DFT-r2SCAN predicts that Zn<sub>3</sub>Se<sub>2</sub>S (No. 44) has an electronic dielectric permittivity ε<sub>el</sub> (r2SCAN meta-GGA) of 6.07.

DFT-r2SCAN gives PbCdS<sub>2</sub> (No. 166) an electronic dielectric permittivity ε<sub>el</sub> (r2SCAN meta-GGA) of 10.44.